Calculated properties

r²SCAN+rVV10 run on amorphous HfO₂ with 6.7 OH/nm², reaction O-H* + HfCl4 → O-HfCl3* + HCl at a full inhibitor layer of pinacolborane (bound by HBpin + H* → BC6H12O2* + H2; 3.3 per nm²), less one molecule per cell,, 1.19 nm² cell (remark: not checked against measurements; one patch of a glass that a learned potential made) finished: ΔE, separated reactants → adsorbed products = -0.99 eV, reaction energy from the separated reactants to the separated products = -0.60 eV
r²SCAN+rVV10 run on bare ruthenium(0001), reaction C4H7O2* + H2O → nPrCOOH + OH* at a full inhibitor layer of butanoic acid (bound by nPrCOOH → C4H7O2* + ½ H2; 6.3 per nm²), 1.57 nm² cell (remark: this method missed its lab check on layers' densities and losses; the saddle may be that of another motion) finished: transition-state energy referenced to the reactants at infinite separation = 0.18 eV
rev-vdW-DF2//r²SCAN+rVV10 run on clean TiN(100), reaction [C6H4N3]* + Mo(CO)6 → [C6H4N3]Mo(CO)5* + CO at a full inhibitor layer of benzotriazole (bound by benzotriazole → C6H4N3* + ½ H2; 5.0 per nm²), less one molecule per cell,, 1.78 nm² cell (remark: not checked against measurements; from a constrained structure, not a true saddle) finished: transition-state energy referenced to the reactants at infinite separation = 4.29 eV, activation barrier relative to the adsorbed state = 4.61 eV
rev-vdW-DF2//r²SCAN+rVV10 run on AlN(0001) with 0.75 ML NH₂ + 0.25 ML NH₃ on the surface Al atoms, reaction Mo(PhEt)2 → Mo(PhEt)* + PhEt (Mo(PhEt)2 = bis(ethylbenzene)molybdenum), 1.00 nm² cell (remark: r2SCAN+rVV10 missed its lab check on barriers; a higher saddle may lie on the way; a lower path may exist; a structure isn't fully relaxed; an unconfirmed saddle; the polar slab has an unscreened field) finished: transition-state energy referenced to the reactants at infinite separation = 1.19 eV
transition-state theory on optB88-vdW//r²SCAN+rVV10 run on bare cobalt(0001), bis(ethylcyclopentadienyl)ruthenium adsorbed on a full inhibitor layer of butylphosphonic acid (bound by BuPO3H2 → PC4H10O3* + ½ H2; 5.4 per nm²), less one molecule per cell,, 1.47 nm² cell (remark: not checked against measurements; with estimated vibrations) finished: log10 of the rate constant for non-dissociative desorption in s⁻¹ at 150 °C = 8.0, log10 of the rate constant for non-dissociative desorption in s⁻¹ at 250 °C = 9.9, log10 of the rate constant for non-dissociative desorption in s⁻¹ at 350 °C = 11.3
transition-state theory on optB88-vdW//r²SCAN+rVV10 run on model SiOCH: methylated a-SiO₂, 2.8 Si-CH₃ nm⁻², 1.4 OH nm⁻², reaction O-H* + Si(nBu)(OH)3 → O-Si(nBu)(OH)2* + H2O (Si(nBu)(OH)3 = butyltrihydroxysilane), 1.45 nm² cell, gas at 10 Pa (remark: r2SCAN+rVV10 missed its lab check on sticking probabilities; one patch of a glass that a learned potential made; the slab may have a lower form) finished: log10 of the net rate per site in s⁻¹ at 150 °C, ignoring competing reactions = -5.9, log10 of the net rate per site in s⁻¹ at 250 °C, ignoring competing reactions = -5.5, log10 of the net rate per site in s⁻¹ at 350 °C, ignoring competing reactions = -5.2, log10 of the net rate per site in s⁻¹ at 450 °C, ignoring competing reactions = -5.0
transition-state theory on HSE06-D3(BJ)//r²SCAN+rVV10 run on amorphous Al₂O₃ with 7.2 OH/nm², reaction O-[C3H9Si]* + ZnEt2 → O-ZnEt* + [C3H9Si]Et (ZnEt2 = diethylzinc) at a full inhibitor layer of (dimethylamino)trimethylsilane (bound by SiMe3(NMe2) + H* → SiC3H9* + C2H7N; 2.7 per nm²), 1.11 nm² cell, gas at 10 Pa (remark: not checked against measurements; one patch of a glass that a learned potential made; the slab has a lower form; with estimated vibrations) finished: log10 of the net rate per site in s⁻¹ at 150 °C, ignoring competing reactions = -16.0, log10 of the net rate per site in s⁻¹ at 250 °C, ignoring competing reactions = -13.1, log10 of the net rate per site in s⁻¹ at 350 °C, ignoring competing reactions = -11.1
optB88-vdW//r²SCAN+rVV10 run on bare copper(111), reaction Ru(EtCp)2 → Ru(EtCp)* + EtCp* (Ru(EtCp)2 = bis(ethylcyclopentadienyl)ruthenium) at a full inhibitor layer of 1,3-diisopropylimidazol-2-ylidene (bound by IiPr → IiPr*; 1.3 per nm²), 1.48 nm² cell (remark: not checked against measurements) finished: transition-state energy referenced to the reactants at infinite separation = 2.11 eV, activation barrier relative to the adsorbed state = 3.09 eV, ΔE, separated reactants → adsorbed products = 1.69 eV
transition-state theory on optB88-vdW//r²SCAN+rVV10 run on β-Si₃N₄(0001) surface with 6.0 Cl atoms and 6.0 NH groups per nm², reaction Cl* + RuO4 → RuO4Cl* (bound by one of its O in the place of that Cl), 1.50 nm² cell, gas at 10 Pa (remark: r2SCAN+rVV10 missed its lab check on sticking probabilities; a lower path may exist; the product can fall back, so it assumes a further step that takes 1 s) finished: log10 of the net rate per site in s⁻¹ at 150 °C, ignoring competing reactions = -16.9, log10 of the net rate per site in s⁻¹ at 250 °C, ignoring competing reactions = -13.8, log10 of the net rate per site in s⁻¹ at 350 °C, ignoring competing reactions = -13.0, log10 of the net rate per site in s⁻¹ at 450 °C, ignoring competing reactions = -12.8
r²SCAN+rVV10 run on clean distorted cubic-phase TaN(100), reaction Ru(dmbd)(CO)3 → C9H9O3Ru* + H* (by C-H scission, on the surface's metal atoms; Ru(dmbd)(CO)3 = tricarbonyl(2,3-dimethylbutadiene)ruthenium), 1.54 nm² cell (remark: not checked against measurements; a structure isn't fully relaxed; other bonds change too; the ideal slab's distortion is peculiar to this cell) finished: ΔE, separated reactants → adsorbed products = -3.21 eV
transition-state theory on HSE06-D3(BJ)//r²SCAN+rVV10 run on Si(100)-(2×1):H with one H per dimer atom, reaction Si-H* + MoOCl4 → Si-Cl* + MoHOCl3, 1.18 nm² cell, gas at 10 Pa (remark: r2SCAN+rVV10 missed its lab check on sticking probabilities; an electron probably moves on adsorption; its electronic state is in doubt) finished: log10 of the net rate per site in s⁻¹ at 150 °C, ignoring competing reactions = 0.3, log10 of the net rate per site in s⁻¹ at 250 °C, ignoring competing reactions = 0.2, log10 of the net rate per site in s⁻¹ at 350 °C, ignoring competing reactions = 0.1, log10 of the net rate per site in s⁻¹ at 450 °C, ignoring competing reactions = 0.0
r²SCAN+rVV10 run on amorphous WO3 with 4.1 OH per nm² (a model of tungsten's native oxide), tetrakis(dimethylamido)molybdenum adsorbed, 1.46 nm² cell (remark: one patch of a glass that a learned potential made) finished: shortest distance from the molecule's Mo to the surface's O = 2.14 Å, shortest distance from the molecule's N to the surface's W = 2.21 Å, Δd_max(Mo–N)/d_0 upon adsorption = 9 %, net charge of the adsorbed molecule by Bader charge analysis = 0.64 e